First-principles data

optB88-vdW on rev-vdW-DF2 geometries run on bare rutile SnO2(110), ordered monolayer of the carboxylic acid C9H18O2 (R-COOH → RCOO* + H*, R = octyl, H* on a surface anion), coverage 2.33 molecules nm⁻², 1 per surface cell (remark: this kind of calculation missed its lab check; sensitive to the slab's thickness; such changes were mostly too negative) finished: coating-induced work function change Δφ from the vacuum level shift under flat-band conditions = -1.94 eV
BEEF-vdW on rev-vdW-DF2 geometries run on clean RuO2(110) surface, ordered monolayer of the amine C8H19N (R-NH2 → RNH2*, R = octyl), coverage 3.4 molecules nm⁻², 2 per surface cell (remark: this kind of calculation missed its lab check; r2SCAN+rVV10's magnetism here may be an artefact; such changes were mostly too negative; without spin, though the layer may be magnetic) finished: coating-induced work function change = -1.86 eV
rev-vdW-DF2 run on clean Al(111), ordered monolayer of the phosphonic acid C6H6F9O3P (R-PO(OH)2 → RPO3H* + ½ H2, R = 1H,1H,2H,2H-perfluorohexyl), coverage 2.42 molecules nm⁻², 1 per surface cell (remark: this kind of calculation missed its lab check; such changes were mostly too negative; a thicker slab binds a little more weakly) finished: coating-induced work function change = -0.69 eV
optB88-vdW on rev-vdW-DF2 geometries run on bare rutile GeO2(110), ordered monolayer of the carboxylic acid C11H5F17O2 (R-COOH → RCOO* + H*, R = 1H,1H,2H,2H-perfluorodecyl, H* on a surface anion), coverage 2.24 molecules nm⁻², 2 per surface cell (remark: this kind of calculation missed its lab check; sensitive to the slab's thickness; such changes were mostly too negative) finished: coating-induced work function change Δφ from the vacuum level shift under flat-band conditions = -1.80 eV
r2SCAN+rVV10 on rev-vdW-DF2 geometries run on bare (001)-oriented monoclinic HfO2 surface, ordered monolayer of the phosphonic acid C6H2F5O3P (R-PO(OH)2 → RPO3H* + H*, R = pentafluorophenyl, H* on a surface anion), coverage 3.79 molecules nm⁻², 2 per surface cell (remark: this kind of calculation missed its lab check; such changes were mostly too negative; the surface may rebuild to a lower form; protons moved, so the layer isn't quite the equation's product; includes a rearrangement of the surface) finished: coating-induced work function change Δφ from the vacuum level shift under flat-band conditions = -0.54 eV
optB88-vdW on rev-vdW-DF2 geometries run on clean RuAl(110) surface, ordered monolayer of the amine C18H39N (R-NH2 → RNH2*, R = octadecyl), coverage 3.19 molecules nm⁻², 2 per surface cell (remark: this kind of calculation missed its lab check; r2SCAN+rVV10's magnetism here may be an artefact; such changes were mostly too negative; noisy by about 0.05 eV) finished: coating-induced work function change = -2.31 eV
r2SCAN+rVV10 on rev-vdW-DF2 geometries run on clean MgO(100) surface, ordered monolayer of the thiol C12H26S (R-SH → RS* + H*, R = dodecyl, H* on a surface anion), coverage 3.25 molecules nm⁻², 2 per surface cell (remark: this kind of calculation missed its lab check; such changes were mostly too negative; protons moved, so the layer isn't quite the equation's product) finished: coating-induced work function change Δφ from the vacuum level shift under flat-band conditions = 0.52 eV
optB88-vdW on rev-vdW-DF2 geometries run on 4H-SiC(0001) surface with 1 ML OH (one per outermost Si atom), ordered monolayer of the silanetriol C11H26O3Si (O-H* + R-Si(OH)3 → O-Si(OH)2R* + H2O, R = undecyl), coverage 4.88 molecules nm⁻², 2 per surface cell (remark: this kind of calculation missed its lab check; on the hexagonally stacked one of this polytype's two terraces; such changes were mostly too negative; the silanes aren't cross-linked; the uncoated slab has two close forms, which differ in work function) finished: coating-induced work function change Δφ from the vacuum level shift under flat-band conditions = 0.64 eV
r2SCAN+rVV10 on rev-vdW-DF2 geometries run on bare rutile TiO2(110), ordered monolayer of the amine C18H39N (R-NH2 → RNH2*, R = octadecyl), coverage 5.23 molecules nm⁻², 2 per surface cell (remark: this kind of calculation missed its lab check; sensitive to the slab's thickness; such changes were mostly too negative; not every molecule is bonded to the surface) finished: coating-induced work function change Δφ from the vacuum level shift under flat-band conditions = -1.67 eV
BEEF-vdW on rev-vdW-DF2 geometries run on clean Ir(111), ordered monolayer of the alcohol C8H18O (R-OH → RO* + ½ H2, R = octyl), coverage 5.24 molecules nm⁻², 1 per surface cell (remark: this kind of calculation missed its lab check; such changes were mostly too negative) finished: coating-induced work function change = -1.15 eV
BEEF-vdW on rev-vdW-DF2 geometries run on clean TiN(100) surface, ordered monolayer of the sulfonic acid C18H38O3S (R-SO3H → RSO3* + ½ H2, R = octadecyl), coverage 3.74 molecules nm⁻², 1 per surface cell (remark: this kind of calculation missed its lab check; such changes were mostly too negative) finished: coating-induced work function change = 1.20 eV
r2SCAN+rVV10 on rev-vdW-DF2 geometries run on clean Ni(111), ordered monolayer of the alkyne C10H18 (R-C≡CH → RCC* + ½ H2, R = octyl), coverage 5.5 molecules nm⁻², 2 per surface cell (remark: this kind of calculation missed its lab check; such changes were mostly too negative) finished: coating-induced work function change = -1.28 eV
optB88-vdW on rev-vdW-DF2 geometries run on clean AlN(10-10) surface, ordered monolayer of the phosphonic acid C18H39O3P (R-PO(OH)2 → RPO3H* + H*, R = octadecyl, H* on a surface anion), coverage 4.32 molecules nm⁻², 2 per surface cell (remark: this kind of calculation missed its lab check; such changes were mostly too negative; protons moved, so the layer isn't quite the equation's product; the molecules pull a cation off the surface, and may etch it) finished: coating-induced work function change Δφ from the vacuum level shift under flat-band conditions = -1.19 eV
r2SCAN+rVV10 on rev-vdW-DF2 geometries run on bare Ta(110), ordered monolayer of the thiol C12H23F3S (R-SH → RS* + ½ H2, R = 12,12,12-trifluorododecyl), 3.26 molecules per nm², 1 per cell (remark: this kind of calculation missed its lab check; such changes were mostly too negative) finished: coating-induced work function change = -1.44 eV
r2SCAN+rVV10 on rev-vdW-DF2 geometries run on clean GaN(10-10) surface, ordered monolayer of the phosphonic acid C6H7O3P (R-PO(OH)2 → RPO3H* + H*, R = phenyl, H* on a surface anion), coverage 4.06 molecules nm⁻², 2 per surface cell (remark: this kind of calculation missed its lab check; such changes were mostly too negative; protons moved, so the layer isn't quite the equation's product) finished: coating-induced work function change Δφ from the vacuum level shift under flat-band conditions = -0.01 eV
r2SCAN+rVV10 on rev-vdW-DF2 geometries run on bare Pt(111), ordered monolayer of the alcohol C18H38O (R-OH → RO* + ½ H2, R = octadecyl), 5 molecules per nm², 1 per cell (remark: this kind of calculation missed its lab check; such changes were mostly too negative) finished: coating-induced work function change = -1.26 eV
rev-vdW-DF2 run on clean Mo(110), ordered monolayer of the carboxylic acid C8H8O2 (R-COOH → RCOO* + ½ H2, R = benzyl), coverage 4.77 molecules nm⁻², 2 per surface cell (remark: this kind of calculation missed its lab check; such changes were mostly too negative; a carboxylate has bent over, and binds through its carbon too) finished: coating-induced work function change = -0.71 eV
r2SCAN+rVV10 on rev-vdW-DF2 geometries run on clean Nb(110), ordered monolayer of the phosphonic acid C8H19O3P (R-PO(OH)2 → RPO3H* + ½ H2, R = octyl), coverage 4.34 molecules nm⁻², 1 per surface cell (remark: this kind of calculation missed its lab check; such changes were mostly too negative) finished: coating-induced work function change = -2.51 eV
rev-vdW-DF2 run on bare monoclinic ZrO2(001), ordered monolayer of the sulfonic acid C10H5F17O3S (R-SO3H → RSO3* + H*, R = 1H,1H,2H,2H-perfluorodecyl, H* on a surface anion), 1.86 molecules per nm², 1 per cell (remark: this kind of calculation missed its lab check; such changes were mostly too negative; the surface may rebuild to a lower form; includes a rearrangement of the surface) finished: coating-induced work function change Δφ from the vacuum level shift under flat-band conditions = -0.34 eV
optB88-vdW on rev-vdW-DF2 geometries run on clean h-La2O3(0001) surface, ordered monolayer of the carboxylic acid C19H38O2 (R-COOH → RCOO* + H*, R = octadecyl, H* on a surface anion), coverage 2.99 molecules nm⁻², 2 per surface cell (remark: this kind of calculation missed its lab check; such changes were mostly too negative; includes a rearrangement of the surface) finished: coating-induced work function change Δφ from the vacuum level shift under flat-band conditions = -0.87 eV
rev-vdW-DF2 run on H-capped Si(110) (every first-layer Si bearing a single H), ordered monolayer of the alkyne C14H26 (Si-H* + R-C≡CH → Si-CH=CHR*, R = dodecyl), coverage 3.19 molecules nm⁻², 2 per surface cell (remark: this kind of calculation missed its lab check; such changes were mostly too negative) finished: coating-induced work function change Δφ from the vacuum level shift under flat-band conditions = -0.76 eV
optB88-vdW on rev-vdW-DF2 geometries run on hydroxyl-terminated α-Al2O3(1-102) (4.1 terminal + 4.1 bridging OH per nm²), ordered monolayer of the aminosilane C10H17NSi (O-H* + R-SiMe2(NMe2) → O-SiMe2R* + HNMe2, R = phenyl), coverage 2.05 molecules nm⁻², 1 per surface cell (remark: this kind of calculation missed its lab check; such changes were mostly too negative) finished: coating-induced work function change Δφ from the vacuum level shift under flat-band conditions = 0.03 eV
BEEF-vdW on rev-vdW-DF2 geometries run on clean Ag(111), ordered monolayer of the phosphonic acid C6H6F9O3P (R-PO(OH)2 → RPO3H* + ½ H2, R = 1H,1H,2H,2H-perfluorohexyl), coverage 3.47 molecules nm⁻², 1 per surface cell (remark: this kind of calculation missed its lab check; such changes were mostly too negative) finished: coating-induced work function change = 1.41 eV
r2SCAN+rVV10 on rev-vdW-DF2 geometries run on clean Re(0001), ordered monolayer of the phosphonic acid C8H19O3P (R-PO(OH)2 → RPO3H* + ½ H2, R = octyl), coverage 3.81 molecules nm⁻², 1 per surface cell (remark: this kind of calculation missed its lab check; such changes were mostly too negative) finished: coating-induced work function change = -2.49 eV
optB88-vdW on rev-vdW-DF2 geometries run on clean Au(111), ordered monolayer of the thiol C6H5F9S (R-SH → RS* + ½ H2, R = 1H,1H,2H,2H-perfluorohexyl), coverage 2.29 molecules nm⁻², 1 per surface cell (remark: this kind of calculation missed its lab check; without the metal adatoms that real thiolates bind; such changes were mostly too negative; noisy by about 0.05 eV; without the herringbone reconstruction) finished: coating-induced work function change = -0.23 eV
r2SCAN+rVV10 on rev-vdW-DF2 geometries run on bare Cu(110), ordered monolayer of the amine C6H7N (R-NH2 → RNH2*, R = phenyl), 3.19 molecules per nm², 2 per cell (remark: this kind of calculation missed its lab check; such changes were mostly too negative; a thicker slab binds a little more weakly) finished: coating-induced work function change = -1.56 eV
BEEF-vdW on rev-vdW-DF2 geometries run on bare tetragonal SrTiO3(001), SrO-ended, ordered monolayer of the sulfonic acid C18H38O3S (R-SO3H → RSO3* + H*, R = octadecyl, H* on a surface anion), coverage 3.3 molecules nm⁻², 1 per surface cell (remark: this kind of calculation missed its lab check; such changes were mostly too negative) finished: coating-induced work function change Δφ from the vacuum level shift under flat-band conditions = 1.29 eV
BEEF-vdW on rev-vdW-DF2 geometries run on bare Rh(111), ordered monolayer of the alcohol C4H10O (R-OH → RO* + ½ H2, R = butyl), 4.6 molecules per nm², 2 per cell (remark: this kind of calculation missed its lab check; such changes were mostly too negative) finished: coating-induced work function change = -1.64 eV
BEEF-vdW on rev-vdW-DF2 geometries run on hydroxylated wurtzite ZnO(0001), with 5.6 bridging OH per nm², ordered monolayer of the silanetriol C6H8O3Si (O-H* + R-Si(OH)3 → O-Si(OH)2R* + H2O, R = phenyl), coverage 3.7 molecules nm⁻², 2 per surface cell (remark: this kind of calculation missed its lab check; the polar slab has an unscreened field; such changes were mostly too negative; the silanes aren't cross-linked; protons moved, so the layer isn't quite the equation's product; includes a rearrangement of the surface) finished: coating-induced work function change Δφ from the vacuum level shift under flat-band conditions = 1.38 eV